formula  symmetry  system  functional  remark  result  experimental value
Li2RuIn intermetallic  No. 216  -  DFT (PBEsol)  -  volume 15.1 A^3/atom  -
W2CuNi intermetallic  No. 25  -  r2SCAN meta-GGA  doubtful: differences from other cells or methods may come from unequal k-meshes, smearings or other settings; without LO-TO splitting  highest phonon wavenumber at q = 0 (without LO–TO splitting) 246 1/cm  -
RbK2OCl  No. 127  -  v2-sregTM  -  calculated smallest valence-to-conduction band gap at the same k-point 0.870 eV  -
barium bromide Ba2Br5  No. 72  -2.25% biaxial strain in the (001) plane  r2SCAN meta-GGA  without LO-TO splitting  highest phonon wavenumber at q = 0 (without LO–TO splitting) 147 1/cm  -
Hf2SSe2Te  No. 156  -  rev-vdW-DF2  doubtful: it includes the strain energy of another functional's geometry  enthalpy of formation -1.30 eV atom⁻¹  -
LiRhPdZn intermetallic  No. 216  -  HSE06 hybrid DFT  -  lowest zone-center optical phonon frequency (negative if imaginary) 164.3 1/cm  -
LiLa2CuO2S2  No. 115  -1.6% biaxial strain in the (100) plane  PBEsol+D3  -  volume 15.8 A^3/atom  -
V3W5 intermetallic  No. 229  -0.75% biaxial strain in the (110) plane  DFT (PBEsol)  without LO-TO splitting  highest phonon wavenumber at q = 0 (without LO–TO splitting) 311 1/cm  -
3R delafossite YCuO2  -  -2% uniaxial strain along [11-20]  r2SCAN+D3(BJ)  -  calculated smallest valence-to-conduction band gap at the same k-point 2.942 eV  -
barium strontium silver selenide Ba3SrAg4Se6  No. 8  -0.5% biaxial strain in the (100) plane  HSE06 hybrid DFT  -  unit cell dimension a 16.29 Å; lattice parameter b 4.374 Å; unit-cell edge length c 12.89 Å; crystal density 5.983 g/cc; average nearest-neighbor distance 2.863 Å; distance from strontium to the closest atom in its first coordination shell 3.099 Å  -
Sc2NS  No. 160  -  r2SCAN meta-GGA  -  intrinsic resistivity at 300 K 42.3 uOhm cm  -
V8NiPd3  C2/m  -  r2SCAN meta-GGA  -  enthalpy of formation -0.15 eV atom⁻¹  -
MgZnO2  C2/m  -1% uniaxial strain along [010]  HSEsol  -  calculated band gap 3.93 eV  Mg0.5Zn0.5O (alloy): band gap 4.5 eV (film)
Ti3Pt intermetallic  No. 223  -  HSE06 hybrid DFT  -  enthalpy of formation -0.69 eV atom⁻¹  -
PbSi3C3Sn  Pm  -  AM05  -  density of states within about 0.2 eV of the Fermi energy 0.275 states/eV per atom  -
Sc2ZnAl intermetallic  No. 123  +1% biaxial strain in the (110) plane  HSE06 hybrid DFT  -  volume 19.3 A^3/atom  -